DFT results

We ran MS0 on LiO8 (F222, No. 22) and found that its atomic volume is 10 Å3/atom.

We ran DFT (r2SCAN) on NiAu4Li (P4/mmm, No. 123) and found that its atomic volume is 16 Å3/atom.

We ran PET-OMat-S+D3(BJ) (machine-learned potential) on Be2SnGeP4 (I-4) and found that its bulk modulus B is 83 GPa.

When ordered Sc0.5In0.25Al0.25N (Cmmm, No. 65) is calculated with PET-OMAD-S+D3(BJ) (machine-learned potential) (remark: without LO-TO splitting), the highest optical phonon frequency at Γ is 661 cm⁻¹.